First-principles data

## Ba₃RaN (space group Cmcm, No. 63)
DFT-r2SCAN results
mass density: 3.98 g/cm³
energy above the convex hull of competing phases: 58 meV/atom
cohesive energy: 2.78 eV per atom
electronic density of states at the Fermi level N(E_F): 1.12 per eV per atom

## Ca₂Ba₂Sb₂Te (space group P2₁2₁2₁, No. 19)
r²SCAN+rVV10 results
mass density: 4.78 g/cm³
energy above the convex hull of competing phases: 60 meV/atom
cohesive energy: 3.88 eV per atom

## Ti2WCo9 (space group R3m)
DFT-r2SCAN results
mass density: 9.77 g/cm³
energy above the convex hull of competing phases: 80 meV/atom
cohesive energy: 5.05 eV per atom
electronic density of states at the Fermi level N(E_F): 0.81 per eV per atom

## Tc₂CaSi₂ (space group I4/mmm, No. 139)
DFT-r2SCAN results
mass density: 5.58 g/cm³
cohesive energy: 5.28 eV per atom
electronic density of states at the Fermi level N(E_F): 0.496 per eV per atom

## RaGaSiH (space group P63mc)
DFT-r2SCAN results
mass density: 6.12 g/cm³
energy above the convex hull of competing phases: 42 meV/atom
cohesive energy: 3.23 eV per atom

## Pd₂IrLi₃ (space group P-6m2, No. 187)
DFT-r2SCAN results
mass density: 8.72 g/cm³

## Mg₂AsI (space group P6₃mc, No. 186)
DFT-r2SCAN results
mass density: 3.85 g/cm³
energy above the convex hull of competing phases: 24 meV/atom
cohesive energy: 2.82 eV per atom

## lead bromoiodide (space group P3m1, No. 156)
rev-vdW-DF2 results
mass density: 5.91 g/cm³
energy above the convex hull of competing phases: 13 meV/atom

## Cd3SnSe5 (space group C222)
r²SCAN+rVV10 results
mass density: 5.51 g/cm³
energy above the convex hull of competing phases: 16 meV/atom
cohesive energy: 2.95 eV per atom

## Ba2SbCl (space group R-3m)
DFT-r2SCAN results
mass density: 4.45 g/cm³
energy above the convex hull of competing phases: 57 meV/atom
cohesive energy: 3.89 eV per atom

## AuAgRb (space group P4/nmm, No. 129)
vdW-DF3-opt2 results
mass density: 7.25 g/cm³
energy above the convex hull of competing phases: 136 meV/atom
electronic density of states at the Fermi level N(E_F): 0.31 per eV per atom

## IrTe (space group P63/mmc), no spin
r²SCAN+rVV10 results
mass density: 13.22 g/cm³
cohesive energy: 4.92 eV per atom
electronic density of states at the Fermi level N(E_F): 0.451 per eV per atom